First-principles data

compound & symmetry & functional & remark & formation energy referenced to the P-43m phases of Ti4PdPt3Sn4 and Ti4PdPt3Si4 [meV atom⁻¹] \\
\hline
Ti4PdPt3Sn2Si2 & Cmm2 & AM05 & doubtful: it includes the strain energy of another functional's geometry & 23.57 \\